First-principles data

Task: estimate the r2SCAN result for Cu diffusion along the coincidence interface of Ru(0001) with Si-terminated 3C-SiC(111) (matched at 4:3 surface cells, rotated by 30°, SiC strained by 1.4% and 1.4%) (remark: this method missed its lab check; an idealized interface; metastable, as the host can rebuild around the defect).
Answer: segregation energy from its most stable site in bulk Ru (negative if bound) -0.73 eV